DFT results

[r2SCAN meta-GGA] reduced-density amorphous InGaZnO4 (ρ = 5.53 g cm⁻³), O atom (bonded to 2 Ga and 1 Zn; 2.87 Å from the defect) at an O vacancy holding one H (charge -1; as H on metal; the missing O was bonded to 1 In and 2 Ga; nearest metals Ga at 1.6 Å, In at 2.3 Å, Ga at 2.6 Å, Zn at 3.5 Å and Ga at 3.5 Å) (remark: not checked against measurements; a learned potential made the glass; metals trap two of the electrons, and in HSE06 such forms are almost never as stable as charge +1; includes a lasting rearrangement of the glass; without the cell's charged background, about 0.2 eV higher per unit of positive charge; with the core hole its sign may differ): initial-state O 1s binding-energy shift (relative to its element's mean in the defect-free film) = 0.30 eV, initial-state O 1s binding-energy shift (relative to the same atom without the defect) = 0.00 eV